Calculated properties

Within MVS, CrNi6P [P4/mmm] (remark: doubtful: the cells may be in different spin or electronic states, so their differences needn't come from the stated change) is found to have a net magnetization of 0.8 μB per atom.